Simulation summary

formula & case & theory & remark & result \\
\hline
the reaction Ti(CH3CH(CH3)O)* → Ti* + CH3CH(CH3)O* on Si-terminated C49-TiSi2(021) (axes a < c < b) & - & optB88-vdW//rev-vdW-DF2 & the same calculation in rev-vdW-DF2 missed its lab check; the saddle has no imaginary mode on a rigid slab & activation barrier from the adsorbed reactant 1.60 eV \\
unsupported 5-cation-layer ZrO2 (211) slab cleaved from the antipolar Pbca phase & planes indexed using lattice constants 10.1, 5.3, 5.1 Å, after adsorption of 4 H2O on each face of the 91 Å² cell & r2SCAN+rVV10 & not checked against measurements & mean bond length of OH bound to 2 cations (at the surface) 2.23 Å; mean Bader charge of OH bound to 2 cations (at the surface) -0.70 e; mean bond length of H2O bound to 1 cation (at the surface) 2.32 Å; mean Bader charge of H2O bound to 1 cation (at the surface) 0.01 e \\
α-cristobalite SiO2(101) with 4.9 single silanols per nm² & Y atom (in Cl3H2HfO2Y; bonded to 2 O, and to 4 O of the surface) of the adsorbed product of the step Y-O-H* + HfCl4 → Y-O-HfCl3* + HCl (earlier: YCp3 binds at O-H and loses Cp as CpH, then H2O replaces the grafted group's Cp with OH, releasing CpH (twice)), coverage 0.61 per nm² & r2SCAN ΔSCF on r2SCAN+rVV10 geometries & its lab check passed, but had no case like this; one OH had gained or lost an atom beforehand, which the equation doesn't show; its calibration, in a metal, may not carry over; the product may have lower forms; less sure for a transition metal in a compound & core-level Y 3d5/2 binding energy (from the vacuum level of the adsorbate-free surface, calibrated to one measured line) 163.51 eV \\
amorphous Ga-Zn-O with Ga:Zn = 1:1 & O atom (bonded to 1 Ga and 3 Zn; 3.18 Å from the defect) at an O vacancy holding two H (charge +2; as one H on metal and a hydroxyl; the missing O was bonded to 2 Ga and 1 Zn; nearest metals Ga at 1.7 Å, Ga at 2.1 Å, Zn at 2.2 Å, Zn at 3.3 Å and Zn at 3.5 Å) & LAK on r2SCAN geometries & such values missed their lab check; a learned potential made the glass & quadrupole coupling C_Q of ¹⁷O 3.10 MHz \\
amorphous In-Zn-O with In:Zn = 5:1 & O atom (bonded to 2 In and 1 Zn; 3.96 Å from the defect) at interstitial H (charge +1; as a hydroxyl; nearest metals In at 2.5 Å, In at 2.6 Å, In at 2.7 Å, In at 2.9 Å and In at 3.0 Å) & LAK on r2SCAN geometries & such values missed their lab check; a learned potential made the glass; the sign means little, as η is near 1 & quadrupole coupling C_Q of ¹⁷O -3.77 MHz \\
thermal ALD of Ru on Ru(10-15) from Ru(N,N'-dimethylacetamidinate)2(CO)2, followed by NH3 & doses: 10 Pa for 2 s then 100 Pa for 10 s, with 5 s purges, Me-amd: N,N'-dimethylacetamidinate & a mean-field microkinetic model on optB88-vdW//rev-vdW-DF2 (worse than guessing on published processes) & this model missed its lab check; every site acts as a step edge in the model; the precursor already loosens a ligand as it lands; the model has no sink for the precursor's carbon, so any that stays limits growth; self-limited growth, with solid C favoured; growth that counts as self-limited may still rise with the dose & net Ru growth per cycle (100 °C) 0.19 atoms/nm²; net Ru growth per cycle (200 °C) 0.44 atoms/nm²; net Ru growth per cycle (300 °C) 0.17 atoms/nm²; net Ru growth per cycle (400 °C) 1.5 atoms/nm² \\
amorphous HfO2 with 6.7 OH groups/nm² & surface Hf atom (bonded to 6 O, and to Cl of the adsorbate; 3.3 Å below the adsorbate-free surface's top heavy atom) beside intact adsorbed SiMe3Cl, θ = 0.84 nm⁻² & PBEsol ΔSCF on r2SCAN+rVV10 geometries & its lab check passed, but had no case like this; one small patch, and a learned potential made the glass; less sure for a transition metal in a compound & core-level Hf 4f7/2 binding-energy shift (relative to the substrate's own line) 0.24 eV \\
Cl at the bcc Mo Σ9 (114)[1-10] symmetric tilt GB & segregation site: most open Mo, boundary area per solute atom = 0.84 nm² & r2SCAN & this method missed its lab check; the solute relaxes over 1 Å off that site & segregation energy from a substitutional site in bulk Mo (negative if bound) -1.97 eV \\